First-principles data

r2SCAN+rVV10 predicts that MoOCl4 on F-terminated monoclinic HfO2(-111), 18.3 F per nm² (molecularly adsorbed at 0.76 per nm²) (remark: the surface is metastable, as it has a lower form) has a Q_Bader(adsorbate), net of 0.02 e and a shift in the local vacuum level above the surface upon adsorption of 0.24 eV.
PBE0-D3(BJ)//ωB97X-D3(BJ) gives the gas-phase dissociative ionization e⁻ + SnCl2(NCMe) → SnCl(NCMe) + Cl⁺ + 2 e⁻ (NCMe: acetonitrile) (remark: not checked against measurements) a 0 K thermochemical threshold energy of 17.01 eV.
DFT (r2SCAN) gives Au migration by the vacancy mechanism in NiAl [Pm-3m] (on Ni's site, paired with a vacancy of Ni) (remark: not checked against measurements; an upper bound; activation energies built on it missed their lab check) an activation energy for migration in three dimensions of 2.78 eV and a highest saddle-point energy for solute jumps, relative to the most stable solute–vacancy pair of 2.29 eV.
RPBE ΔSCF on r2SCAN+rVV10 geometries predicts that a Si atom (in Cl3Si; bonded to 3 Cl, and to Cu of the surface) of reacted SiCl4 (split into Cl3Si (on Cu) and Cl (on Cu)) on bare Cu(111) (coverage 1.14 per nm²) (remark: not checked against measurements; other products may be lower) has a shift in Si 2p3/2 core ionisation energy (binding energy plus adsorbate-free surface work function) relative to silicon attached to 4 Cl in SiCl4 gas of -3.91 eV.